First-principles data

Calculations on neutral Mn(Si) in Heusler-type Mn3Si (32 atoms per supercell) with LAK (remark: doubtful) yield an electronic density of states near the Fermi level (within about 0.4 eV) of 0.619 states/eV per atom, an electron spin polarization in an energy window around EF of 42.68 %, a total spin magnetic moment of the cell of 52.69 μB and a maximum spin magnetic moment on a single atom of 3.075 μB.

Calculations on C15 Zn2Hf (space group Fd-3m) with DFT-LDA yield an electronic density of states near the Fermi level (within about 0.4 eV) of 0.921 states/eV per atom.

Calculations on TaIrCo2 (space group P4/mmm) with DFT (PBEsol) yield an electronic density of states near the Fermi level (within about 0.4 eV) of 0.923 states/eV per atom.

Calculations on Al(Si) (next to 1 Co, 6 Ni and 6 Si) in rhombohedral Ni3CoSi4 (space group R3) (25% Al-doped) with DFT-LDA (remark: doubtful: the average over energy may be far from the value at the Fermi level itself, and can even change the other way) yield an electronic density of states near the Fermi level (within about 0.4 eV) of 0.342 states/eV per atom.

With r2SCAN meta-GGA, we obtain for neutral H(i) in tetragonal CaN2 (space group I4/mmm) (24 atoms per supercell) an electronic density of states near the Fermi level (within about 0.4 eV) of 0.437 states/eV per atom.

With PW91, we obtain for hexagonal PtSrAs(11-20) surface (space group P63/mmc) (8.6 Å thin film) an electronic density of states near the Fermi level (within about 0.4 eV) of 0.684 states/eV per atom.

Calculations on O substituting for N (next to 3 Nb, 2 Ta and 1 Zr) in ZrTa2Nb3N6 (space group Amm2) (8.33% O) with PW91 yield an electronic density of states near the Fermi level (within about 0.4 eV) of 0.256 states/eV per atom.

Calculations on a neutral Au-on-Cu antisite (11-fold site) in Au3Cu3Sn2 (space group Amm2) (32-atom cell) with r2SCAN meta-GGA yield an electronic density of states near the Fermi level (within about 0.4 eV) of 0.273 states/eV per atom.

With DFT-LDA, we obtain for Bi(Te) in 1T-TiTe2 (space group P-3m1) (-1.6% equibiaxial strain parallel to (0001), Bi doping level 12.5%) an electronic density of states near the Fermi level (within about 0.4 eV) of 0.543 states/eV per atom.

With DFT (PBEsol), we obtain for neutral V(Hf) in tetragonal PdHf2 (space group I4/mmm) (27 atoms per supercell) an electronic density of states near the Fermi level (within about 0.4 eV) of 0.836 states/eV per atom.

Calculations on neutral V(As) in orthorhombic Al3N2As (space group Imm2) (30 atoms per supercell) with PBE+D3(BJ) yield an electronic density of states near the Fermi level (within about 0.4 eV) of 0.108 states/eV per atom.

Calculations on neutral O(i) in cubic Sn (space group Fm-3m) (27 atoms per supercell) with r2SCAN meta-GGA (remark: doubtful) yield an electronic density of states near the Fermi level (within about 0.4 eV) of 0.535 states/eV per atom.

Calculations on monoclinic Ni2PdPtSi3Ge (space group Pm) with BLYP yield an electronic density of states near the Fermi level (within about 0.4 eV) of 0.321 states/eV per atom and an enthalpy of mixing ΔH_mix from the Pm end members PtPdNi2Si4 and PtPdNi2Ge4 of -1.205 meV atom⁻¹.

With DFT (PBEsol), we obtain for Mg(Zn) in rhombohedral Zn2Ag3 (space group R-3m) (site fraction 1/14) an electronic density of states near the Fermi level (within about 0.4 eV) of 0.280 states/eV per atom.

With DFT (PBEsol), we obtain for monoclinic Si8Ge7C (space group Pm) an electronic density of states near the Fermi level (within about 0.4 eV) of 0.079 states/eV per atom.

Calculations on monoclinic MoZrS4 (space group Cm) with r2SCAN+D3(BJ) (remark: doubtful) yield an electronic density of states near the Fermi level (within about 0.4 eV) of 0.164 states/eV per atom.